Crystal  Space group  System  Functional  Remark  Result
CuSrBaO2Se  No. 139  -  DFT-LDA  -  density of states N(E) averaged over approximately EF ± 0.4 eV 0.344 states/eV per atom
Cd4HgS4Se  R3m  -  optB86b-vdW  -  me* 0.05 m0
SnPdSc  No. 216  -  r2SCAN meta-GGA  without LO-TO splitting  highest phonon wavenumber at q = 0 (without LO–TO splitting) 208 cm-1
Ni2BaSbAs  No. 107  -  HSE06 hybrid DFT  -  computed electronic band gap 0.00 eV
Bi3Al2Ga2Sb  No. 5  -  DFT (PBEsol)  -  transverse sound velocity vt of the polycrystalline aggregate 1.931 km s⁻¹; ΘD (elastic) 203.6 K
ZrNb2Mo3  P4/mmm  -  PET-OMAD-S (machine-learned potential)  -  lowest zone-centre optic mode frequency (negative when imaginary) 69.22 cm-1
Rh9TiTa2  No. 164  -  r2SCAN+rVV10  -  density of states N(E) averaged over approximately EF ± 0.4 eV 0.603 states/eV per atom
Tl2AlZn3Y3La3  No. 44  -  r2SCAN meta-GGA  -  lowest zone-centre optic mode frequency (negative when imaginary) 35.32 cm-1
CGe2Si5  No. 121  -  r2SCAN meta-GGA  -  a 5.221 angstrom; c lattice constant 10.36 angstrom; volumetric mass density 3.500 g/cm^3; nearest-neighbor distance averaged over all atoms 2.112 angstrom; avg. NN distance (Si) 2.046 angstrom
ordered PbSe0.2Te0.8  No. 12  +3% biaxial strain in the (010) plane  GFN1-xTB (tight binding)  -  strain-induced change in total energy 26.82 meV per atom; average of the two in-plane principal stresses (tension taken as positive) 4.655 GPa
Zn3Sn2Te5  C2/m  -  r2SCAN meta-GGA  -  density of states N(E) averaged over approximately EF ± 0.2 eV 0.232 states/eV per atom
ordered ZrZnAl1.5In0.5  No. 69  -  r2SCAN meta-GGA  -  average distance d_avg from In to the 12 nearest atoms 2.918 angstrom